compound, symmetry, system, theory, remark, result
GaAl2PAs2, Immm, "(100) surface, 7.2 Å film", vdW-DF3-opt2, doubtful: it includes the strain energy of another functional's geometry, surface energy γ 0.8 J/m^2
orthorhombic Mg2HgS3, #43, -, DFT (r2SCAN), -, volume 24 Å^3/atom
Sr2Ir2Sn, C2/c, -, DFT (LDA), -, electronic DOS in a window of about ±0.2 eV centered on the Fermi energy 0.296 states/eV per atom
cubic Nb3In, #223, "Ir on the In site, on 1 of 8 sublattice sites", DFT (LDA), -, electronic DOS in a window of about ±0.4 eV centered on the Fermi energy 1.199 states/eV per atom
tetragonal Mg5In2Ga(1 0 0) surface, #139, t_film = 11.1 Å, DFT-PBEsol, doubtful, electronic DOS in a window of about ±0.2 eV centered on the Fermi energy 0.459 states/eV per atom
monoclinic LaAl3O6, #15, "Hf on the La site, on 1 of 4 sublattice sites", AM05, doubtful: it includes the strain energy of another functional's geometry, energy of substitution 3.4 eV
tetragonal Co3CuAl4(1 1 0) surface, #123, t_film = 10.0 Å, hybrid DFT (HSE06), doubtful: it includes the strain energy of another functional's geometry, surface energy γ 2.1 J/m^2
orthorhombic ordered Ga1.5Al0.5NP, #38, "Pb on the Al site, on 1 of 4 sublattice sites", DFT (LDA), doubtful: it includes the strain energy of another functional's geometry, energy of substitution 3.3 eV
rhombohedral ordered Li0.5Na0.5PbBr3, #146, -, DFT (r2SCAN), -, volume 31 Å^3/atom
tetragonal HfZrAuAg(1 1 0) surface, #99, t_film = 4.9 Å, hybrid DFT (HSE06), -, WF 4.1 eV
herzenbergite (SnS), -, "Rh on the Sn site, on 1 of 16 sublattice sites", BLYP, -, cell spin magnetic moment 1 μ_B; maximum spin magnetic moment on a single atom 0.471 μ_B
rhombohedral InGaNAs(11-20) surface, #160, t_film = 3.7 Å, DFT (r2SCAN), -, surface energy γ 0.3 J/m^2
rhombohedral MgNi4O8, #166, "Cl on the O site (3-fold site), on 1 of 16 sublattice sites", hybrid DFT (HSE06), not the ground state; doubtful: it includes the strain energy of another functional's geometry, energy of substitution 0.7 eV
rhombohedral Cu7In6(10-11) surface, #166, t_film = 13.3 Å, AM05, -, calculated VBM–CBM gap 0.0 eV
L21 ScNi2Ga(1 1 0) surface, -, t_film = 8.4 Å, DFT (r2SCAN), -, mean nearest-neighbor separation 2.496 Å; slab thickness between the outermost nuclei 6.779 Å; closest atom–atom distance 2.469 Å
orthorhombic IrAl3(0 0 1) surface, #63, t_film = 16.9 Å, DFT (r2SCAN), -, surface energy γ 1.9 J/m^2
monoclinic Cd5ZnS3Te3, #8, "Hg on the Cd site (site 2 of 5), on 1 of 15 sublattice sites", DFT (LDA), -, energy of substitution 0.7 eV
MgScIr2Ga2, -, "(11-20)-cut slab, roughly 9 Å in thickness, outermost Ga sites occupied by Al", hybrid DFT (HSE06), doubtful, electronic DOS in a window of about ±0.2 eV centered on the Fermi energy 0.294 states/eV per atom
tetragonal TiCo2Ni3Al4, #99, "Zn on the Al site (site 2 of 4), Zn doping level: 12.5%", DFT (r2SCAN), -, a 2.823 Å; cell parameter along the c axis 14.88 Å; average distance from the dopant site to its 8 nearest neighbors 2.460 Å; relative variation of the volume per atom 0.047 %
TaRhSi, Pnma, -, SOGGA11, -, electronic DOS in a window of about ±0.4 eV centered on the Fermi energy 0.341 states/eV per atom
tetragonal GdFe2B2(1 0 0) surface, #139, t_film = 3.6 Å, hybrid DFT (HSE06), -, net spin moment 2.5 μ_B/atom
rhombohedral Ga2AlAs3, #146, "Sn on the Al site (site 1 of 2), on 1 of 8 sublattice sites", MACE-MPA-0 (machine-learned potential), -, energy of substitution 1.0 eV
Cr3Si-type Mo3Pt, -, "Pb on the Pt site, on 1 of 8 sublattice sites", hybrid DFT (HSE06), -, energy of substitution 1.9 eV
tetragonal SrRuNiSi2, #119, "Pd on the Ni site, on 1 of 5 sublattice sites", DFT-PBEsol, -, electronic DOS in a window of about ±0.4 eV centered on the Fermi energy 0.446 states/eV per atom
Ca2WO5, C2, "(001) surface, 5.4 Å film", BEEF-vdW, doubtful: it includes the strain energy of another functional's geometry, surface energy γ 0.7 J/m^2
hexagonal Ti4AuSbN2, #187, -, hybrid DFT (HSE06), -, electronic DOS in a window of about ±0.4 eV centered on the Fermi energy 0.546 states/eV per atom
tetragonal Y2AuSi2(1 0 0) surface, #127, t_film = 13.6 Å, sX-LDA, -, WF 3.2 eV
NiAs-type AlAs, P63/mmc, "Cr substituting for Al, 1 in 18", DFT (r2SCAN), -, energy of substitution -0.1 eV
tetragonal Nb4FeP, #124, "neutral antisite P on the Fe sublattice, 24 atoms per supercell, pure elements as reference", DFT-PBEsol, -, E_form -2.9 eV
tetragonal K2CdSiTe4, #121, -, DFT-PBEsol, -, second-order elastic constant C13 9.38 GPa; second-order elastic constant C33 53.08 GPa; second-order elastic constant C44 7.99 GPa; Hill-averaged Poisson ratio 0.278; polycrystalline longitudinal sound velocity 2.660 km/s; S-wave velocity of the polycrystalline material 1.476 km/s
orthorhombic CdP2, -, "Ir on the Cd site, on 1 of 16 sublattice sites", hybrid DFT (HSE06), doubtful: it includes the strain energy of another functional's geometry, energy of substitution 1.4 eV
La4GaSb, C2/c, -, DFT (r2SCAN), -, closest atom–atom distance 3.157 Å